Computed values

Fe2CoMn2 (I4mm, #107), neutral manganese vacancy (V_Mn) (next to 4 Co and 4 Fe), 25-atom simulation cell
functional: PBEsol
mean outward shift of the defect site's first shell of neighbours: -0.034 Å
largest shift of a host atom: 0.044 Å

MgCaO2 (R-3m, #166), (10-10) slab, 3.7 Å thick film
functional: PBE
remark: doubtful: it includes the strain energy of another functional's geometry
surface energy: 1.50 J/m²